KAlTe2 [I4/mcm], temperature: 300, grain: 20; PBEsol; PBEsol phonon thermal conductivity in the c direction at room temperature from the Boltzmann transport equation 3.63 W/(m K)
SrMg2Bi2 [P-3m1, no. 164], temperature: 300; PBEsol; PBEsol phonon thermal conductivity in the c direction at room temperature from the Boltzmann transport equation 4.39 W/(m K)
kyanite (Al2SiO5), temperature: 300, grain: 20; PBEsol; PBEsol phonon thermal conductivity in the c direction at room temperature from the Boltzmann transport equation 22.65 W/(m K); vs measured: thermal conductivity 14.1 W/(m K) (kyanite, 298 K, mean over directions, natural)
Ba2ZnGe2O7 [P-421m], temperature: 300; PBEsol; PBEsol phonon thermal conductivity in the c direction at room temperature from the Boltzmann transport equation 1.60 W/(m K)
Cu2InGaTe4 [I-4, no. 82], temperature: 300; PBEsol; PBEsol phonon thermal conductivity in the c direction at room temperature from the Boltzmann transport equation 8.15 W/(m K)
GaAlSb2 [R3m, no. 160], temperature: 300; PBEsol; PBEsol phonon thermal conductivity in the c direction at room temperature from the Boltzmann transport equation 29.62 W/(m K)
HgBeTe2 [I-42d, no. 122], temperature: 300; PBEsol; PBEsol phonon thermal conductivity in the c direction at room temperature from the Boltzmann transport equation 2.02 W/(m K)
orthorhombic magnesium silicon nitride, temperature: 300, grain: 1000; PBEsol; PBEsol phonon thermal conductivity in the c direction at room temperature from the Boltzmann transport equation 54.36 W/(m K); vs measured: thermal conductivity 23 W/(m K) (ceramic, 300 K)
BeRh2O4 [Pnma, no. 62], temperature: 300; PBEsol; PBEsol phonon thermal conductivity in the c direction at room temperature from the Boltzmann transport equation 62.71 W/(m K)
BaY2S4 [Pnma, no. 62], temperature: 300; PBEsol; PBEsol phonon thermal conductivity in the c direction at room temperature from the Boltzmann transport equation 2.17 W/(m K)
HgZnSeS [R3m, no. 160], temperature: 300; PBEsol; PBEsol phonon thermal conductivity in the c direction at room temperature from the Boltzmann transport equation 1.96 W/(m K)
chalcopyrite magnesium silicon arsenide [I-42d, no. 122], temperature: 300; PBEsol; PBEsol phonon thermal conductivity in the c direction at room temperature from the Boltzmann transport equation 10.85 W/(m K)
GaAl2N3 [Cm, no. 8], temperature: 300; PBEsol; PBEsol phonon thermal conductivity in the c direction at room temperature from the Boltzmann transport equation 104.91 W/(m K)
CaGa4O7 [C2/c], temperature: 300; PBEsol; PBEsol phonon thermal conductivity in the c direction at room temperature from the Boltzmann transport equation 7.19 W/(m K)
trigonal diyttrium dioxide sulfide, temperature: 300; PBEsol; PBEsol phonon thermal conductivity in the c direction at room temperature from the Boltzmann transport equation 12.12 W/(m K)
Zn3SeS2 [Cc, no. 9], temperature: 300; PBEsol; PBEsol phonon thermal conductivity in the c direction at room temperature from the Boltzmann transport equation 18.56 W/(m K)